Simulation summary

IrFe3O6 (Ia-3); HSE06 hybrid DFT; calculated electronic band gap 1.95 eV
Pd2NpSb (Pnma); r2SCAN+rVV10; E_form -0.74 eV/atom